Calculated properties

the coincidence interface of B20 CoSi(001) with N-terminated TiN(111), matched at 6:15 surface cells, rotated by 0°, TiN strained by 1.5% and -2.4% / DFT-PBEsol (remark: not checked against measurements; an idealized interface; the interface was relaxed in a higher electronic state; its electronic or magnetic state is unsure) / energy per unit area to cleave the CoSi just behind its interfacial layer: 4.14 J m-2